Computed values

formula, symmetry, case, method, remark, directionally averaged hole effective mass (harmonic mean) [m_e]
C6H6N4O2, P-1, at 2 GPa, r2SCAN+D3(BJ), doubtful, 4.659